First-principles data

According to HSE06, Al4SbPBi2 (I-4) has a volume of 28.0 Å³/atom.